Computed values

Calculations on Ca$_2$MgPd$_2$ (#71) with RPBE (remark: not checked against measurements) yield a ballistic conductance per unit area across the (111) plane of 0.528 ×10¹⁵ S/m² and an orientation-averaged ballistic conductance per unit area of 0.502 ×10¹⁵ S/m².
With DFT-r2SCAN, we obtain for an O atom (bonded to 2 In and 1 Ga at 2.03 to 2.16 Å) in amorphous In-Ga-Zn oxide (In:Ga:Zn = 4:2:3) (defect-free, quenched sample 2) (remark: such values missed their lab check; a learned potential made the glass) a ¹⁷O QCC (C_Q) of 4.20 MHz and a quadrupolar asymmetry parameter η$_Q$ of 0.88.
With HSE06-D3//r2SCAN+rVV10, we obtain for Si$_2$H$_6$ adsorbed on a freestanding MoS$_2$ monolayer with one S vacancy per 16 top-layer S sites (coverage 0.72 per nm², reacted: split into SiH2 (on Mo) and SiH4 (unbound), 1 Si-H and 1 Si-Si bonds opened and 1 Si-H bond formed) (remark: not checked against measurements; other products may be lower) a ΔE$_{ads}$, reactive, from the gas phase (exothermic < 0) of -2.02 eV.
With RPBE-D3//r2SCAN+rVV10, we obtain for acetic acid adsorbed on bare β-Ga2O3(010) (coverage 0.73 per nm², reacted: split into C2H3O2 (on Ga) and H (on O), 1 O-H bond opened) (remark: the surface is metastable, as it has a lower form; other products may be lower) a ΔE$_{ads}$, reactive, from the gas phase (exothermic < 0) of -2.64 eV.
With ωB97M-V/SMD//B3LYP-D4, we obtain for the second transition state in the aqueous cleavage of the Si-O bond of Si(OH)2-O in the ring Si(OH)2O(Si(OH)2O)2 (a cluster model of strained SiO2) by HF with H3O⁺ (3 further explicit waters, etchant at 1 mol/L, its parts already together, associative path; at this point: H transfer) a Wiberg bond index of the Si–O bond to the leaving group of 0.41, an IAO charge on the central Si atom of 1.94 e and an IAO charge on the leaving O of -0.93 e.
With DFT-r2SCAN, we obtain for a Zn atom (bonded to 4 O; 2.72 Å from the defect) at an O vacancy holding one H (charge -1; as H on metal; the missing O was bonded to 1 In, 1 Ga and 1 Zn; nearest metals Ga at 1.8 Å, Zn at 2.1 Å, In at 2.6 Å, Zn at 2.7 Å and Zn at 3.3 Å) in InGaZnO$_4$ in the amorphous phase (remark: not checked against measurements; a learned potential made the glass; it may ionize in a larger cell; metals trap two of the electrons, and in HSE06 such forms are almost never as stable as charge +1; includes a lasting rearrangement of the glass; without the cell's charged background, about 0.2 eV higher per unit of positive charge; with the core hole its sign may differ) an initial-state Zn 1s core-level shift (CLS) from the mean Zn binding energy in the defect-free film of 0.10 eV and an initial-state Zn 1s core-level shift (CLS) from the same atom's binding energy in the pristine structure of 0.14 eV.
With one-shot HSE06 on r2SCAN+rVV10 orbitals and geometries, we obtain for an M-phase (P21/c) HfO$_2$ (001) film with 4 layers of metal ions and vacuum on both sides (in-plane lattice constants optimized, areas taken before relaxation, unpassivated) (remark: not checked against measurements; the film left that phase as it relaxed, and what it became depends on the search; the k-mesh can miss a band edge) a mean IE of the two faces of 9.31 eV, an electron affinity averaged over both surfaces of 2.82 eV and a calculated band gap (counting any surface states) of 6.49 eV.
With HSE06 (relaxed in HSE06), we obtain for N_O in amorphous In-Ga-Zn-O (In:Ga:Zn = 1:1:4) (O site, originally CN = 3 with r(O–Ga) = 1.85, 1.85 Å and r(O–Zn) = 1.92 Å, E$_C$ − E$_F$ = 0, w.r.t. ½N$_2$ and ½O$_2$) (remark: a learned potential made the glass; not checked against measurements, and a related check on crystals missed; one site in one model) a formation energy of the defect in the +1 charge state of 5.52 eV, a formation energy of the defect in the 0 charge state of 4.48 eV and a formation energy of the defect in the -1 charge state of 3.62 eV.